Simulation summary

Formula & Case & Theory & Remark & Result \\
\hline
gas-phase reaction CdF → Cd + F & - & ωB97M-V//PBE0-D3(BJ) & - & BDE at 298 K 256.0 kJ/mol; reaction Gibbs free energy at 298 K and 1 bar 231 kJ/mol; reaction Gibbs free energy at 500 K and 1 bar 213 kJ/mol; reaction Gibbs free energy at 700 K and 1 bar 195 kJ/mol \\
gas-phase reaction HfCl4(CO) → HfCl4 + CO & - & CCSD(T)//PBE0-D3(BJ) & not checked against measurements & BDE at 298 K 19.5 kJ/mol \\
gas-phase reaction MnCp(CO)2(thf) → MnCp(CO)(thf) + CO & thf: tetrahydrofuran & r2SCAN-D4//PBE0-D3(BJ) & this method missed its lab check; a ground state's spin is unsure & BDE at 298 K 224.8 kJ/mol \\
gas-phase reaction Hf(NMe2)3(OCH2CF3) → Hf(NMe2)3 + OCH2CF3 & - & r2SCAN-D4//PBE0-D3(BJ) & not checked against measurements & BDE at 298 K 497.8 kJ/mol \\
gas-phase reaction RuH2(CO)4 → RuH(CO)4 + H & - & ωB97M(2)//PBE0-D3(BJ) & not checked against measurements & BDE at 298 K 312.3 kJ/mol \\
gas-phase reaction Pt(PF3)2 → Pt(PF3) + PF3 & - & ωB97M(2)//PBE0-D3(BJ) & not checked against measurements & BDE at 298 K 182.4 kJ/mol \\
gas-phase reaction InCl2(StBu) → InCl2 + StBu & - & r2SCAN-D4//PBE0-D3(BJ) & not checked against measurements & BDE at 298 K 269.0 kJ/mol \\
gas-phase reaction GaMe2Et → GaMeEt + Me & - & ωB97M(2)//PBE0-D3(BJ) & not checked against measurements & BDE at 298 K 320.5 kJ/mol \\
the gas-phase reaction MoF5(OEt) → MoF5 + OEt & - & PBE0-D3(BJ) & not checked against measurements & BDE at 298 K 253.0 kJ/mol; reaction entropy at 298 K and 1 bar 198 J/(mol K) \\
gas-phase reaction AlCl2(OPh) → AlCl2 + OPh & - & PBE0-D3(BJ) & not checked against measurements & BDE at 298 K 378.1 kJ/mol; reaction entropy at 298 K and 1 bar 168 J/(mol K) \\
gas-phase reaction Pt(CO)3(PH3) → Pt(CO)2(PH3) + CO & - & r2SCAN-D4//PBE0-D3(BJ) & not checked against measurements & BDE at 298 K 83.4 kJ/mol \\
gas-phase reaction Nb(NEtMe)5 → Nb(NEtMe)4 + NEtMe & - & PBE0-D3(BJ) & not checked against measurements & BDE at 298 K 194.0 kJ/mol; reaction entropy at 298 K and 1 bar 250 J/(mol K) \\
gas-phase reaction TiCl3(OMe) → TiCl2(OMe) + Cl & - & ωB97M(2)//PBE0-D3(BJ) & - & BDE at 298 K 390.9 kJ/mol \\
gas-phase reaction Zr(OMe)4(NH3) → Zr(OMe)4 + NH3 & - & ωB97M(2)//PBE0-D3(BJ) & not checked against measurements & BDE at 298 K 52.7 kJ/mol \\
gas-phase reaction Pd(C5Me5)2 → Pd(C5Me5) + C5Me5 & - & ωB97M-V//PBE0-D3(BJ) & not checked against measurements; a ground state's spin is unsure & BDE at 298 K 249.6 kJ/mol; reaction Gibbs free energy at 298 K and 1 bar 176 kJ/mol; reaction Gibbs free energy at 500 K and 1 bar 127 kJ/mol; reaction Gibbs free energy at 700 K and 1 bar 78 kJ/mol \\
gas-phase reaction WMeF5 → WF5 + Me & - & PBE0-D3(BJ) & - & BDE at 298 K 195.9 kJ/mol; reaction entropy at 298 K and 1 bar 164 J/(mol K) \\
gas-phase reaction Sn(OEt)2 → Sn(OEt) + OEt & - & ωB97M(2)//PBE0-D3(BJ) & not checked against measurements & BDE at 298 K 349.1 kJ/mol \\
the gas-phase reaction Mn(iPrCp)2 → Mn(iPrCp) + iPrCp & - & ωB97M-V//PBE0-D3(BJ) & not checked against measurements; the functionals disagree widely; a ground state's spin is unsure & BDE at 298 K 309.9 kJ/mol; reaction Gibbs free energy at 298 K and 1 bar 235 kJ/mol; reaction Gibbs free energy at 500 K and 1 bar 182 kJ/mol; reaction Gibbs free energy at 700 K and 1 bar 129 kJ/mol \\
the gas-phase reaction WF4(OH)2 → WF4(OH) + OH & - & CCSD(T)//PBE0-D3(BJ) & not checked against measurements & BDE at 298 K 372.5 kJ/mol \\
the gas-phase reaction TiCl3Br → TiCl2Br + Cl & - & r2SCAN-D4//PBE0-D3(BJ) & - & BDE at 298 K 404.3 kJ/mol \\
the gas-phase reaction Ti(iPr)(OMe)3 → Ti(OMe)3 + iPr & - & ωB97M-V//PBE0-D3(BJ) & - & BDE at 298 K 198.9 kJ/mol; reaction Gibbs free energy at 298 K and 1 bar 134 kJ/mol; reaction Gibbs free energy at 500 K and 1 bar 88 kJ/mol; reaction Gibbs free energy at 700 K and 1 bar 43 kJ/mol \\
gas-phase reaction AsMe2(CF3) → AsMe2 + CF3 & - & ωB97M-V//PBE0-D3(BJ) & - & BDE at 298 K 286.3 kJ/mol; reaction Gibbs free energy at 298 K and 1 bar 232 kJ/mol; reaction Gibbs free energy at 500 K and 1 bar 195 kJ/mol; reaction Gibbs free energy at 700 K and 1 bar 159 kJ/mol \\
gas-phase reaction CH3F → CH2F + H & - & ωB97M-V//PBE0-D3(BJ) & - & BDE at 298 K 420.3 kJ/mol; reaction Gibbs free energy at 298 K and 1 bar 384 kJ/mol; reaction Gibbs free energy at 500 K and 1 bar 358 kJ/mol; reaction Gibbs free energy at 700 K and 1 bar 330 kJ/mol \\
gas-phase reaction WOCl4(PH3) → WOCl4 + PH3 & - & r2SCAN-D4//PBE0-D3(BJ) & this method missed its lab check & BDE at 298 K 38.5 kJ/mol \\
the gas-phase reaction GaH2(NiPr2) → GaH2 + NiPr2 & - & PBE0-D3(BJ) & not checked against measurements & BDE at 298 K 316.9 kJ/mol; reaction entropy at 298 K and 1 bar 182 J/(mol K) \\
gas-phase reaction BCl2(NiPr2) → BCl2 + NiPr2 & - & r2SCAN-D4//PBE0-D3(BJ) & not checked against measurements & BDE at 298 K 465.6 kJ/mol \\
gas-phase reaction SnH3I → SnH2I + H & - & r2SCAN-D4//PBE0-D3(BJ) & - & BDE at 298 K 291.6 kJ/mol \\
the gas-phase reaction Nb(SiH3)Cl4 → NbCl4 + SiH3 & - & ωB97M(2)//PBE0-D3(BJ) & not checked against measurements & BDE at 298 K 145.1 kJ/mol \\
gas-phase reaction Zn(NH2)2 → Zn(NH2) + NH2 & - & ωB97M-V//PBE0-D3(BJ) & not checked against measurements & BDE at 298 K 358.1 kJ/mol; reaction Gibbs free energy at 298 K and 1 bar 313 kJ/mol; reaction Gibbs free energy at 500 K and 1 bar 282 kJ/mol; reaction Gibbs free energy at 700 K and 1 bar 252 kJ/mol \\
gas-phase reaction GeCl3(NiPr2) → GeCl3 + NiPr2 & - & PBE0-D3(BJ) & not checked against measurements & BDE at 298 K 279.1 kJ/mol; reaction entropy at 298 K and 1 bar 200 J/(mol K) \\
gas-phase reaction ZrCl3(Me-amd) → ZrCl2(Me-amd) + Cl & Me-amd: N,N'-dimethylacetamidinato & ωB97M-V//PBE0-D3(BJ) & not checked against measurements & BDE at 298 K 460.5 kJ/mol; reaction Gibbs free energy at 298 K and 1 bar 424 kJ/mol; reaction Gibbs free energy at 500 K and 1 bar 398 kJ/mol; reaction Gibbs free energy at 700 K and 1 bar 373 kJ/mol \\
gas-phase reaction Zr(NMe2)4(NH2Me) → Zr(NMe2)4 + MeNH2 & - & ωB97M-V//PBE0-D3(BJ) & not checked against measurements & BDE at 298 K 56.6 kJ/mol; reaction Gibbs free energy at 298 K and 1 bar 7 kJ/mol; reaction Gibbs free energy at 500 K and 1 bar -27 kJ/mol; reaction Gibbs free energy at 700 K and 1 bar -60 kJ/mol \\